First-principles data

1. a-SnO2, reaction Sn-O + CH3OH → Sn-OCH3 + H-O of one molecule with one Sn-O bond, molecular precursor state at one 141° Sn–O–Sn bridge selected for a low transition state, bond to be broken 1.93 Å, 5 O on the attacked Sn, 2 Sn on the leaving O: r2SCAN+rVV10 (remark: a learned potential made the glass; other bonds change too) Bader charge on the attacked Sn atom 2.55 e, q_Bader(leaving O) -1.26 e, Bader charge of the molecule-derived O -1.22 e, AIM charge on the hydrogen atom being transferred 0.67 e
2. a-ZnSnO3, reaction Sn-O + NH3 → Sn-NH2 + H-O of one molecule with one Sn-O bond, typical site, 2.06 Å Sn–O bond between the attacked Sn (bonded to 6 O) and the leaving O (bonded to 2 Zn and 2 Sn, at 91°, 98° and 104° to the bond), encounter complex before reaction: r2SCAN+rVV10 (remark: a learned potential made the glass; other bonds change too) Bader charge on the attacked Sn atom 2.53 e, q_Bader(leaving O) -1.27 e, Bader charge of the molecule-derived N -1.43 e, AIM charge on the hydrogen atom being transferred 0.45 e